Relaxed structures from a DFT study of Ta on Si's site at the C core of the basal 30° Shockley partial in SiC (P63mc)

They can include metastable forms and reference structures, such as a clean host or a free molecule. Learned potentials proposed many of the starting structures, and made any amorphous part.

The defect in the dipole's cell (C448Si447Ta, net moment 1 μB), relaxed in r2SCAN:
896
Lattice="19.1785 -20.1684 -0.681 18.2296 20.1684 0.7312 0 0 12.3107" pbc="T T T"
Si 17.151 0.311 0.036
Si 20.819 -2.199 0.137
C 15.402 -0.331 0.092
Si 11.848 0.265 0.071
C 17.265 -17.957 0.188
Si 20.825 -17.332 0.189
C 20.881 -15.441 0.245
C 20.898 -5.353 0.244
Si 19.106 -4.729 0.232
C 19.054 -2.834 0.163
C 24.433 -2.8 0.187
Si 15.494 -2.22 0.197
Si 26.209 -2.137 0.198
C 15.55 -15.434 0.284
Si 19.109 -14.808 0.257
C 19.139 -12.912 0.289
C 24.497 -12.923 0.31
Si 15.584 -12.288 0.324
Si 20.923 -12.288 0.29
C 15.592 -10.403 0.325
C 20.931 -10.397 0.302
Si 17.369 -9.772 0.302
Si 22.713 -9.761 0.322
C 17.362 -7.879 0.285
C 22.706 -7.86 0.317
Si 15.583 -7.261 0.3
Si 20.919 -7.244 0.284
C 15.563 -5.376 0.274
Si 13.783 -4.757 0.312
Si 24.473 -4.696 0.279
C 13.744 -2.866 0.276
Si 10.244 -2.319 0.332
C 13.805 -12.903 0.364
C 10.257 -10.391 0.427
C 26.287 -10.399 0.382
Si 12.037 -9.775 0.376
C 12.033 -7.893 0.357
Si 10.253 -7.287 0.417
Si 26.285 -7.21 0.392
C 10.249 -5.415 0.42
C 26.281 -5.298 0.359
Si 28.071 -9.765 0.45
C 28.067 -7.853 0.477
Si 8.477 -4.789 0.491
Si 29.895 -4.698 0.543
C 8.48 -2.912 0.525
Si 8.633 0.221 0.543
C 31.673 -5.349 0.596
C 29.939 -2.8 0.603
Si 4.993 -2.226 0.642
C 3.215 -2.847 0.66
Si 31.752 -2.191 0.689
C 5.064 -0.331 0.736
C 31.878 -0.296 0.835
Si 3.316 0.311 0.768
Si 35.417 0.321 0.834
C 8.702 2.062 0.847
Si 30.141 0.345 0.909
C 3.412 2.202 0.863
Si 6.987 2.787 0.89
C 30.202 2.243 1.025
Si 33.736 2.846 0.959
C 7.077 4.689 0.989
Si 5.294 5.343 0.959
Si 7.109 7.866 1.036
Si 28.48 2.972 1.143
Si 10.709 5.324 1.109
Si 32.016 5.375 1.069
C 10.703 7.237 1.108
C 28.491 4.827 1.164
Si 26.711 5.42 1.242
C 26.709 7.297 1.233
Si 12.481 7.865 1.205
Si 28.488 7.904 1.173
C 12.47 9.762 1.217
Si 24.927 10.398 1.228
C 24.928 12.279 1.222
Si 12.473 12.925 1.248
C 25 2.252 1.317
C 12.51 4.693 1.269
C 23.185 4.753 1.325
Si 16.084 5.351 1.336
Si 21.407 5.373 1.347
C 16.056 7.248 1.289
C 21.386 7.264 1.313
Si 17.831 7.877 1.309
Si 23.155 7.896 1.286
C 17.82 9.766 1.294
C 23.15 9.775 1.266
Si 14.253 10.395 1.264
Si 19.598 10.399 1.293
C 14.255 12.295 1.283
C 19.604 12.292 1.299
Si 17.828 12.916 1.308
Si 23.158 12.906 1.268
C 17.851 14.805 1.337
C 23.171 14.787 1.297
Si 16.08 15.439 1.337
Si 21.408 15.429 1.333
Si 25.075 0.353 1.439
C 14.373 2.189 1.428
C 19.713 2.216 1.433
Si 12.572 2.794 1.371
Si 17.927 2.837 1.434
Si 23.226 2.865 1.375
C 17.871 4.726 1.365
C 16.13 17.334 1.398
Si 17.919 17.964 1.413
C 23.344 -0.297 1.529
Si 19.811 0.32 1.54
C 17.998 19.859 1.49
C 18.064 -0.322 1.581
Si 14.462 0.294 1.606
C 19.924 -17.959 1.715
Si 18.161 -17.328 1.736
C 16.396 -2.846 1.736
C 21.731 -2.822 1.698
Si 18.152 -2.21 1.69
Si 23.502 -2.181 1.691
C 12.675 -0.362 1.696
C 18.212 -15.439 1.791
Si 16.444 -14.805 1.823
Si 21.786 -14.814 1.794
C 21.816 -12.915 1.826
Si 18.25 -12.289 1.833
Si 23.604 -12.291 1.848
C 18.259 -10.401 1.839
Si 20.038 -9.767 1.838
C 14.695 -7.881 1.848
C 20.031 -7.871 1.825
Si 18.248 -7.252 1.817
C 18.226 -5.365 1.782
C 23.582 -5.334 1.82
Si 16.442 -4.739 1.795
Si 21.783 -4.717 1.777
C 27.207 -2.721 1.817
Si 12.831 -2.24 1.807
C 16.47 -12.912 1.854
Si 12.924 -12.275 1.914
C 12.928 -10.398 1.907
C 23.609 -10.395 1.868
Si 14.702 -9.771 1.867
Si 25.393 -9.758 1.912
C 25.388 -7.846 1.92
Si 12.914 -7.267 1.884
Si 23.597 -7.229 1.861
C 12.895 -5.38 1.868
Si 11.114 -4.76 1.942
Si 27.191 -4.654 1.904
C 11.067 -2.833 1.946
Si 9.365 -9.775 1.975
C 9.362 -7.9 1.962
Si 7.589 -7.278 2.021
Si 28.966 -7.222 2.034
C 7.597 -5.403 2.042
C 28.975 -5.316 2.051
Si 5.835 -4.755 2.101
Si 7.658 -2.269 2.107
Si 29.051 -2.159 2.144
Si 32.581 -4.721 2.159
C 5.87 -2.862 2.157
C 32.631 -2.824 2.226
Si 2.344 -2.21 2.21
C 7.81 -0.381 2.175
Si 34.429 -2.2 2.264
C 2.414 -0.315 2.286
Si 0.662 0.319 2.311
Si 6.013 0.283 2.264
Si 27.636 0.55 2.348
C 34.518 -0.305 2.362
Si 32.76 0.33 2.4
C 6.105 2.174 2.429
Si 4.327 2.82 2.421
C 29.274 -0.293 2.454
C 32.843 2.22 2.494
Ta 9.845 2.63 2.546
C 4.387 4.714 2.482
Si 31.091 2.862 2.566
C 9.807 4.741 2.616
C 31.124 4.75 2.614
Si 7.993 5.321 2.552
C 8.005 7.232 2.58
Si 9.798 7.851 2.648
C 27.621 2.369 2.706
Si 29.37 5.419 2.695
C 29.377 7.296 2.704
C 9.789 9.758 2.679
Si 11.572 10.396 2.747
Si 25.853 2.918 2.827
C 25.829 4.791 2.8
Si 13.406 5.337 2.812
Si 24.056 5.397 2.848
C 13.38 7.238 2.764
C 24.044 7.282 2.823
Si 15.159 7.87 2.815
Si 20.496 7.884 2.849
Si 25.819 7.903 2.778
C 15.147 9.763 2.809
C 20.487 9.77 2.831
C 25.816 9.776 2.759
Si 16.928 10.396 2.831
Si 22.263 10.401 2.81
C 11.57 12.303 2.773
C 16.933 12.293 2.842
C 22.267 12.289 2.81
Si 15.154 12.918 2.831
Si 20.495 12.914 2.838
C 22.36 2.23 2.934
C 15.2 4.715 2.878
C 20.531 4.736 2.898
Si 18.75 5.361 2.896
C 18.724 7.256 2.855
C 15.178 14.81 2.861
C 20.515 14.8 2.867
Si 18.747 15.436 2.885
C 18.792 17.329 2.942
C 26.056 -0.247 2.992
Si 22.449 0.335 3.05
C 11.808 2.099 2.978
C 17.052 2.206 2.984
Si 15.259 2.824 2.967
Si 20.582 2.847 2.958
C 15.41 -0.334 3.141
C 20.702 -0.311 3.098
Si 17.157 0.31 3.096
C 19.052 -2.834 3.243
Si 20.816 -2.199 3.217
C 17.265 -17.956 3.265
Si 20.827 -17.333 3.266
C 20.883 -15.442 3.323
Si 19.11 -14.809 3.335
C 15.564 -5.377 3.348
C 20.896 -5.353 3.323
Si 19.105 -4.729 3.31
C 13.745 -2.87 3.335
C 24.449 -2.787 3.263
Si 15.494 -2.223 3.263
Si 26.237 -2.117 3.282
Si 11.838 0.234 3.309
C 15.551 -15.434 3.361
C 13.806 -12.903 3.442
C 19.139 -12.913 3.367
C 24.498 -12.922 3.388
Si 15.584 -12.288 3.4
Si 20.923 -12.289 3.367
C 15.592 -10.403 3.4
C 20.931 -10.398 3.379
Si 17.369 -9.772 3.379
Si 22.713 -9.762 3.4
C 12.034 -7.893 3.434
C 17.363 -7.879 3.361
C 22.705 -7.862 3.395
Si 15.583 -7.262 3.377
Si 20.918 -7.244 3.363
C 26.283 -5.299 3.435
Si 13.784 -4.76 3.385
Si 24.479 -4.689 3.356
C 10.257 -10.39 3.505
C 26.288 -10.401 3.461
Si 12.037 -9.775 3.452
Si 28.072 -9.766 3.527
Si 10.253 -7.288 3.485
Si 26.285 -7.21 3.469
C 10.248 -5.417 3.491
C 28.067 -7.854 3.554
Si 8.477 -4.793 3.581
Si 29.893 -4.699 3.626
C 8.475 -2.918 3.639
Si 10.235 -2.318 3.593
C 31.672 -5.349 3.674
C 3.216 -2.846 3.732
C 29.935 -2.802 3.693
Si 4.995 -2.225 3.712
Si 31.747 -2.186 3.773
C 5.075 -0.33 3.783
Si 8.581 0.216 3.825
Si 3.321 0.31 3.827
C 31.858 -0.293 3.931
Si 35.419 0.322 3.912
C 3.417 2.201 3.941
Si 30.101 0.353 4.005
Si 7 2.808 4.015
Si 33.736 2.846 4.036
Si 5.293 5.346 4.038
C 8.759 2.11 4.143
C 30.204 2.241 4.109
C 7.079 4.696 4.069
Si 32.017 5.375 4.146
Si 7.111 7.864 4.115
C 10.23 -0.502 4.16
Si 28.474 2.928 4.229
C 28.486 4.803 4.245
Si 10.716 5.316 4.207
C 10.7 7.226 4.205
C 12.521 4.699 4.349
Si 26.713 5.415 4.32
C 26.71 7.294 4.31
Si 12.481 7.861 4.289
Si 28.487 7.906 4.251
C 12.469 9.76 4.296
C 23.151 9.776 4.344
Si 14.252 10.394 4.341
Si 24.927 10.399 4.305
C 24.929 12.28 4.298
Si 12.473 12.925 4.326
Si 23.158 12.906 4.344
C 25 2.261 4.392
C 17.87 4.725 4.445
C 23.184 4.754 4.402
Si 16.083 5.351 4.417
Si 21.407 5.373 4.424
C 16.056 7.248 4.367
C 21.386 7.265 4.39
Si 17.831 7.877 4.387
Si 23.155 7.896 4.363
C 17.82 9.766 4.372
Si 19.598 10.399 4.371
C 14.254 12.294 4.36
C 19.604 12.292 4.377
Si 17.828 12.916 4.386
C 17.852 14.805 4.416
C 23.172 14.789 4.37
Si 16.08 15.439 4.415
Si 21.408 15.429 4.409
Si 25.114 0.37 4.5
C 14.41 2.193 4.533
C 19.712 2.215 4.513
Si 12.613 2.805 4.483
Si 17.926 2.835 4.516
Si 23.227 2.866 4.45
C 16.13 17.334 4.475
Si 17.919 17.964 4.491
C 23.365 -0.289 4.59
Si 19.802 0.32 4.62
C 17.999 19.859 4.569
C 18.046 -0.32 4.663
Si 14.552 0.295 4.68
C 19.926 -17.961 4.792
Si 18.162 -17.33 4.813
C 16.385 -2.843 4.816
C 21.735 -2.82 4.773
Si 18.145 -2.209 4.769
Si 23.507 -2.174 4.764
C 12.866 -0.384 4.771
C 18.212 -15.439 4.869
Si 16.443 -14.805 4.9
Si 21.785 -14.811 4.872
C 16.469 -12.912 4.932
C 21.816 -12.913 4.904
Si 18.25 -12.289 4.911
Si 23.605 -12.293 4.927
C 18.259 -10.401 4.917
C 23.61 -10.396 4.946
Si 14.707 -9.777 4.945
Si 20.038 -9.767 4.915
C 14.706 -7.894 4.925
C 20.03 -7.871 4.903
Si 18.246 -7.252 4.895
Si 23.598 -7.229 4.937
C 12.929 -5.42 4.946
C 18.223 -5.364 4.861
C 23.583 -5.334 4.894
Si 16.437 -4.738 4.874
Si 21.785 -4.716 4.853
C 27.198 -2.731 4.898
Si 12.882 -2.269 4.89
Si 12.924 -12.274 4.991
C 12.929 -10.397 4.984
Si 25.394 -9.758 4.991
C 9.365 -7.892 5.04
C 25.388 -7.846 4.997
Si 12.931 -7.287 4.962
Si 11.155 -4.839 5.017
Si 27.188 -4.657 4.982
C 11.17 -3.009 5.019
Si 9.366 -9.772 5.053
Si 7.588 -7.28 5.099
Si 28.965 -7.224 5.112
C 7.589 -5.407 5.122
C 28.973 -5.321 5.13
Si 5.826 -4.761 5.179
Si 32.582 -4.722 5.236
C 5.839 -2.875 5.236
Si 7.598 -2.264 5.194
Si 29.022 -2.147 5.223
C 32.635 -2.827 5.302
Si 2.35 -2.21 5.288
Si 34.431 -2.201 5.34
C 7.607 -0.372 5.29
C 2.432 -0.315 5.362
C 34.524 -0.306 5.437
Si 0.669 0.317 5.388
Si 5.921 0.297 5.358
C 29.161 -0.262 5.515
Si 32.771 0.331 5.469
C 6.083 2.185 5.518
Si 4.319 2.83 5.504
C 32.846 2.221 5.571
Si 31.095 2.864 5.639
C 4.383 4.72 5.561
Si 8.004 5.311 5.631
Si 9.824 2.75 5.707
C 9.803 4.656 5.702
C 31.126 4.752 5.691
C 8.011 7.222 5.659
Si 9.796 7.855 5.731
C 27.592 2.373 5.779
Si 29.371 5.421 5.764
C 13.381 7.237 5.847
C 29.377 7.297 5.778
C 9.788 9.759 5.758
C 25.817 9.778 5.836
Si 11.571 10.396 5.825
C 10.247 -0.513 5.9
Si 25.839 2.929 5.901
C 25.823 4.798 5.879
Si 13.405 5.336 5.896
Si 24.053 5.4 5.925
C 18.724 7.256 5.932
C 24.043 7.284 5.9
Si 15.16 7.87 5.895
Si 20.497 7.885 5.927
Si 25.819 7.904 5.855
C 15.147 9.762 5.887
C 20.488 9.77 5.909
Si 16.928 10.396 5.909
Si 22.264 10.402 5.887
C 11.57 12.303 5.851
C 16.932 12.292 5.92
C 22.268 12.29 5.887
Si 15.154 12.917 5.909
Si 20.496 12.914 5.916
C 15.178 14.808 5.939
C 20.516 14.801 5.945
C 25.948 -0.285 6.048
C 11.658 2.153 5.979
C 22.364 2.23 6.011
Si 20.584 2.847 6.036
C 15.201 4.718 5.963
C 20.532 4.736 5.976
Si 18.751 5.362 5.975
Si 18.749 15.436 5.963
C 18.795 17.331 6.019
Si 22.46 0.335 6.118
Si 27.59 0.554 6.142
C 17.057 2.207 6.075
Si 15.266 2.827 6.058
C 20.711 -0.311 6.171
Si 11.877 0.26 6.212
Si 17.155 0.311 6.198
C 17.264 -17.957 6.343
Si 20.825 -17.333 6.345
C 19.054 -2.833 6.319
C 24.432 -2.8 6.342
Si 20.819 -2.199 6.292
C 15.406 -0.332 6.257
C 15.55 -15.434 6.439
C 20.883 -15.442 6.4
Si 19.109 -14.808 6.413
C 19.139 -12.913 6.445
Si 20.924 -12.289 6.445
C 17.363 -7.879 6.441
Si 20.919 -7.244 6.44
C 15.564 -5.377 6.43
C 20.897 -5.353 6.399
Si 19.106 -4.729 6.387
Si 24.473 -4.696 6.434
C 13.747 -2.868 6.439
Si 15.496 -2.221 6.356
Si 26.209 -2.137 6.353
C 13.805 -12.903 6.519
C 24.501 -12.927 6.466
Si 15.584 -12.288 6.48
C 15.592 -10.403 6.48
C 20.932 -10.398 6.457
C 26.288 -10.403 6.538
Si 12.037 -9.775 6.531
Si 17.369 -9.772 6.457
Si 22.713 -9.762 6.478
C 12.034 -7.893 6.512
C 22.706 -7.861 6.473
Si 15.583 -7.261 6.455
Si 26.285 -7.21 6.547
C 26.281 -5.299 6.514
Si 13.784 -4.759 6.471
Si 10.251 -2.319 6.49
C 10.258 -10.391 6.582
Si 28.071 -9.766 6.606
C 28.066 -7.854 6.632
Si 10.253 -7.287 6.572
C 10.25 -5.416 6.575
Si 8.479 -4.789 6.648
Si 29.895 -4.698 6.698
C 8.487 -2.911 6.685
Si 8.666 0.245 6.736
C 31.673 -5.349 6.752
C 3.215 -2.847 6.816
C 29.939 -2.8 6.758
Si 4.993 -2.226 6.799
Si 31.752 -2.191 6.844
C 5.066 -0.331 6.893
Si 3.317 0.31 6.924
C 31.878 -0.296 6.99
Si 35.416 0.321 6.989
C 3.414 2.201 7.021
Si 30.141 0.345 7.065
C 8.85 2.113 7.139
Si 7.046 2.786 7.082
Si 33.735 2.846 7.114
C 7.089 4.683 7.145
Si 5.3 5.337 7.115
C 30.201 2.243 7.18
Si 32.016 5.375 7.224
Si 7.112 7.86 7.193
Si 28.48 2.972 7.298
C 28.491 4.827 7.319
Si 10.704 5.302 7.282
C 10.693 7.215 7.28
Si 28.488 7.904 7.328
C 12.504 4.687 7.426
Si 26.711 5.42 7.397
C 16.058 7.25 7.446
C 26.709 7.297 7.388
Si 12.477 7.858 7.366
Si 23.156 7.896 7.442
C 12.466 9.757 7.374
C 17.82 9.767 7.45
C 23.151 9.775 7.422
Si 14.25 10.392 7.419
Si 19.598 10.399 7.449
Si 24.927 10.398 7.383
C 14.254 12.293 7.438
C 24.928 12.279 7.377
Si 12.473 12.925 7.404
Si 23.158 12.906 7.423
C 25.001 2.252 7.473
Si 12.536 2.788 7.534
Si 23.227 2.865 7.53
C 17.872 4.728 7.523
C 23.185 4.753 7.481
Si 16.085 5.354 7.495
Si 21.408 5.373 7.502
C 21.386 7.265 7.468
Si 17.832 7.878 7.465
C 19.603 12.292 7.454
Si 17.828 12.916 7.463
C 17.851 14.805 7.493
C 23.172 14.789 7.452
Si 16.08 15.439 7.493
Si 21.408 15.429 7.489
Si 25.075 0.352 7.594
C 14.351 2.191 7.595
C 19.715 2.216 7.592
Si 17.93 2.838 7.596
C 16.129 17.334 7.553
Si 17.918 17.963 7.568
C 17.996 19.859 7.645
C 18.065 -0.322 7.74
C 23.345 -0.297 7.685
Si 19.812 0.32 7.697
Si 18.153 -2.21 7.847
Si 23.502 -2.181 7.847
Si 14.458 0.298 7.768
C 19.92 -17.959 7.868
Si 18.159 -17.328 7.89
C 18.211 -15.439 7.946
Si 21.788 -14.815 7.949
C 18.227 -5.365 7.938
Si 21.783 -4.718 7.932
C 16.397 -2.847 7.894
C 21.731 -2.822 7.853
C 12.667 -0.352 7.859
Si 16.443 -14.805 7.978
C 16.469 -12.912 8.009
C 21.817 -12.916 7.981
Si 18.25 -12.289 7.989
Si 23.605 -12.293 8.003
C 18.259 -10.401 7.995
C 23.609 -10.396 8.022
Si 14.702 -9.771 8.022
Si 20.038 -9.767 7.993
C 14.695 -7.881 8.003
C 20.031 -7.871 7.98
Si 12.914 -7.267 8.04
Si 18.248 -7.253 7.973
Si 23.597 -7.23 8.016
C 12.895 -5.381 8.025
C 23.582 -5.334 7.975
Si 16.443 -4.74 7.951
C 27.207 -2.72 7.972
Si 12.83 -2.236 7.967
Si 12.924 -12.275 8.069
C 12.928 -10.398 8.062
Si 9.365 -9.776 8.13
Si 25.393 -9.759 8.068
C 9.362 -7.9 8.117
C 25.387 -7.847 8.075
Si 11.114 -4.761 8.098
Si 27.191 -4.653 8.059
C 11.068 -2.835 8.104
Si 7.589 -7.279 8.175
Si 28.965 -7.222 8.189
C 7.596 -5.405 8.196
C 28.975 -5.316 8.206
Si 5.836 -4.754 8.256
Si 32.581 -4.721 8.314
C 5.872 -2.86 8.311
Si 7.662 -2.264 8.264
Si 29.051 -2.159 8.299
C 7.819 -0.372 8.334
C 32.63 -2.824 8.382
Si 2.342 -2.211 8.365
Si 34.429 -2.2 8.419
C 2.41 -0.316 8.439
Si 6.017 0.283 8.42
C 34.518 -0.306 8.518
Si 0.659 0.318 8.465
Si 27.636 0.551 8.503
C 29.274 -0.293 8.61
Si 32.76 0.33 8.555
C 6.116 2.171 8.584
C 32.842 2.22 8.649
Si 4.333 2.818 8.574
C 4.39 4.712 8.637
Si 31.091 2.862 8.721
Si 7.999 5.308 8.711
C 8.008 7.221 8.737
Si 9.78 2.727 8.767
C 9.792 4.646 8.779
C 31.124 4.75 8.769
Si 9.793 7.852 8.807
C 9.787 9.757 8.834
C 27.621 2.369 8.861
Si 29.37 5.419 8.85
C 13.379 7.234 8.921
C 29.377 7.296 8.859
Si 25.819 7.903 8.933
C 25.816 9.776 8.914
Si 11.57 10.395 8.903
C 11.569 12.303 8.928
Si 25.854 2.918 8.982
C 15.196 4.716 9.034
C 25.829 4.791 8.955
Si 13.4 5.332 8.966
Si 24.056 5.397 9.003
C 18.725 7.257 9.01
C 24.045 7.282 8.978
Si 15.158 7.869 8.971
Si 20.497 7.885 9.005
C 15.146 9.761 8.965
C 20.488 9.77 8.986
Si 16.927 10.396 8.986
Si 22.263 10.401 8.965
C 16.932 12.292 8.998
C 22.267 12.289 8.965
Si 15.153 12.917 8.986
Si 20.495 12.914 8.993
C 15.177 14.809 9.016
C 20.514 14.8 9.022
Si 18.747 15.435 9.04
C 26.056 -0.247 9.147
C 11.607 2.138 9.072
C 17.042 2.207 9.142
C 22.362 2.23 9.09
Si 15.243 2.826 9.122
Si 20.585 2.848 9.114
C 20.533 4.737 9.054
Si 18.752 5.363 9.053
C 18.79 17.329 9.097
Si 22.45 0.335 9.206
C 15.405 -0.333 9.299
C 20.704 -0.312 9.254
Si 17.153 0.311 9.254
C 17.265 -17.956 9.421
Si 20.822 -17.333 9.416
C 19.053 -2.834 9.399
C 24.449 -2.787 9.419
Si 15.493 -2.222 9.42
Si 20.817 -2.199 9.372
Si 26.237 -2.117 9.437
C 15.55 -15.434 9.516
C 20.882 -15.442 9.477
Si 19.109 -14.808 9.489
C 19.139 -12.913 9.522
C 24.498 -12.923 9.544
Si 20.923 -12.289 9.522
C 20.931 -10.398 9.534
Si 17.369 -9.772 9.534
C 17.362 -7.879 9.517
Si 15.583 -7.261 9.533
Si 20.918 -7.244 9.518
C 15.563 -5.376 9.504
C 20.897 -5.354 9.478
Si 13.783 -4.758 9.542
Si 19.106 -4.729 9.466
Si 24.479 -4.689 9.511
C 13.743 -2.865 9.494
Si 11.792 0.253 9.46
C 13.806 -12.903 9.597
Si 15.584 -12.288 9.556
C 15.592 -10.403 9.555
C 26.287 -10.402 9.615
Si 12.037 -9.775 9.607
Si 22.713 -9.763 9.555
C 12.034 -7.894 9.589
C 22.705 -7.862 9.55
Si 10.253 -7.289 9.64
Si 26.285 -7.21 9.623
C 10.248 -5.419 9.646
C 26.283 -5.298 9.59
C 10.257 -10.39 9.661
Si 28.07 -9.764 9.682
C 28.066 -7.852 9.708
Si 8.476 -4.796 9.735
Si 10.227 -2.321 9.748
C 31.672 -5.349 9.83
Si 29.893 -4.699 9.781
C 8.473 -2.925 9.791
C 29.935 -2.802 9.849
C 3.214 -2.847 9.886
Si 4.992 -2.226 9.866
Si 31.747 -2.186 9.929
C 5.067 -0.332 9.931
Si 3.316 0.31 9.978
Si 8.585 0.252 9.978
C 31.859 -0.293 10.087
Si 35.419 0.322 10.067
C 3.407 2.201 10.086
Si 30.101 0.353 10.16
C 8.798 2.133 10.209
Si 7.02 2.8 10.162
Si 33.736 2.847 10.192
C 7.077 4.693 10.225
Si 5.295 5.343 10.193
C 10.213 -0.511 10.305
C 30.204 2.241 10.264
Si 32.017 5.375 10.302
Si 7.111 7.862 10.271
Si 28.475 2.928 10.385
C 28.486 4.803 10.401
Si 10.698 5.3 10.353
C 10.692 7.215 10.353
Si 12.476 7.856 10.441
Si 28.487 7.906 10.406
C 25.001 2.261 10.547
C 12.504 4.693 10.497
Si 26.713 5.415 10.476
C 16.057 7.248 10.522
C 21.386 7.265 10.546
C 26.71 7.294 10.466
Si 17.832 7.877 10.542
Si 23.156 7.896 10.519
C 12.466 9.756 10.451
C 17.82 9.766 10.527
C 23.151 9.776 10.499
Si 14.25 10.392 10.497
Si 19.598 10.399 10.526
Si 24.927 10.399 10.46
C 14.253 12.293 10.516
C 19.604 12.292 10.532
C 24.929 12.28 10.453
Si 12.472 12.925 10.482
Si 17.828 12.915 10.541
Si 23.158 12.906 10.498
C 23.171 14.788 10.524
Si 12.53 2.801 10.606
Si 23.228 2.866 10.606
C 17.87 4.726 10.598
C 23.185 4.754 10.558
Si 16.083 5.351 10.569
Si 21.408 5.374 10.579
C 17.852 14.805 10.571
Si 16.08 15.439 10.57
Si 21.407 15.429 10.564
C 16.13 17.334 10.63
Si 17.919 17.963 10.646
C 23.366 -0.289 10.745
Si 25.115 0.37 10.655
C 14.355 2.193 10.667
C 19.711 2.215 10.667
Si 17.925 2.836 10.668
C 17.998 19.859 10.724
C 18.047 -0.321 10.817
Si 14.534 0.298 10.831
Si 19.802 0.32 10.774
C 19.926 -17.96 10.946
C 21.736 -2.82 10.928
Si 18.146 -2.21 10.924
Si 23.507 -2.174 10.919
C 12.84 -0.36 10.922
Si 18.161 -17.329 10.968
C 18.212 -15.439 11.024
Si 21.782 -14.809 11.026
C 18.223 -5.364 11.016
C 23.583 -5.334 11.05
Si 16.437 -4.738 11.029
Si 21.785 -4.716 11.009
C 16.386 -2.843 10.97
Si 12.871 -2.258 11.042
Si 16.443 -14.805 11.056
C 16.469 -12.911 11.087
C 21.814 -12.912 11.059
Si 12.924 -12.274 11.146
Si 18.25 -12.289 11.066
Si 23.603 -12.292 11.081
C 12.929 -10.397 11.14
C 18.259 -10.401 11.072
C 23.609 -10.395 11.101
Si 14.707 -9.777 11.1
Si 20.038 -9.767 11.071
Si 25.393 -9.757 11.145
C 14.706 -7.894 11.081
C 20.03 -7.871 11.058
Si 12.93 -7.287 11.117
Si 18.246 -7.252 11.051
Si 23.598 -7.229 11.092
C 12.927 -5.42 11.101
Si 27.188 -4.657 11.137
C 27.198 -2.731 11.053
Si 9.366 -9.772 11.208
C 9.365 -7.892 11.195
C 25.388 -7.846 11.152
Si 11.153 -4.839 11.172
C 11.165 -3.009 11.173
Si 7.588 -7.28 11.255
Si 28.965 -7.223 11.267
C 7.588 -5.409 11.276
C 28.973 -5.32 11.285
Si 5.824 -4.762 11.334
Si 7.592 -2.266 11.338
Si 32.582 -4.722 11.391
C 5.834 -2.879 11.39
Si 2.35 -2.21 11.443
Si 29.022 -2.147 11.378
C 7.59 -0.385 11.415
C 32.635 -2.827 11.457
Si 34.432 -2.2 11.496
C 2.43 -0.314 11.517
Si 0.668 0.317 11.543
Si 5.911 0.295 11.503
C 34.524 -0.306 11.593
Si 32.772 0.331 11.624
C 6.054 2.184 11.644
Si 4.304 2.831 11.644
C 29.161 -0.262 11.67
C 32.846 2.221 11.727
C 4.379 4.721 11.714
Si 9.761 2.736 11.813
Si 31.095 2.864 11.795
C 31.126 4.752 11.846
Si 7.997 5.313 11.787
C 8.009 7.226 11.816
C 27.592 2.373 11.934
C 9.79 4.654 11.855
Si 29.371 5.421 11.919
C 29.377 7.297 11.933
Si 9.795 7.859 11.88
C 9.786 9.763 11.91
C 10.229 -0.517 12.042
C 25.823 4.798 12.035
Si 13.403 5.332 12.043
C 13.381 7.234 11.996
Si 15.159 7.868 12.048
Si 25.819 7.904 12.01
C 15.146 9.761 12.042
C 25.817 9.778 11.991
Si 11.57 10.397 11.98
Si 22.264 10.402 12.043
C 11.57 12.303 12.006
C 22.268 12.29 12.043
Si 25.839 2.929 12.057
C 15.198 4.715 12.111
C 20.533 4.736 12.131
Si 18.751 5.362 12.129
Si 24.053 5.401 12.081
C 18.725 7.256 12.087
C 24.043 7.284 12.056
Si 20.497 7.885 12.082
C 20.488 9.77 12.064
Si 16.928 10.396 12.064
C 16.933 12.292 12.075
Si 15.154 12.917 12.064
Si 20.496 12.914 12.071
C 15.179 14.808 12.094
C 20.516 14.801 12.1
Si 18.749 15.436 12.118
C 25.949 -0.285 12.204
C 11.617 2.158 12.154
C 17.047 2.206 12.218
C 22.364 2.23 12.166
Si 15.252 2.825 12.192
Si 20.584 2.847 12.19
C 18.794 17.331 12.175
C 20.711 -0.311 12.325
Si 22.46 0.335 12.272
Si 27.59 0.554 12.298
